double perovskite Ba2CdWO6 [Fm-3m], Cd-site Li, 1-in-4 replacement
functional: LDA
remark: doubtful: the moment doesn't fit the electron count, so bands are partly filled on this k-mesh
computed widest gap near the Fermi level: 2.952 eV
computed gap between filled and empty levels: 0.000 eV

Ca3Pd2In3Ge [P-62m], (10-10) facet, 13.1 Å thick
functional: HSE12s
remark: doubtful: it includes the strain energy of another functional's geometry
surface energy: 0.8 J/m2